Computed values

Crystal, Case, Method, Remark, "E_ads − E_ads(clean surface), positive if weaker [eV]"
NH2NH on the (110) surface of molybdenum precovered with 2.9 (CH3)3CN species per nm², 1.75 nm² of surface per periodic cell, optB88-vdW//rev-vdW-DF2, the same calculation in rev-vdW-DF2 missed its lab check on clean surfaces; the clean surface's cell may differ in width, 0.36
SiH(CH3)3 on the (111) surface of iridium precovered with 7.8 CH3 species per nm², 1.03 nm² of surface per periodic cell, r2SCAN+rVV10//rev-vdW-DF2, the same calculation in rev-vdW-DF2 missed its lab check on clean surfaces; it may split as it lands, 0.22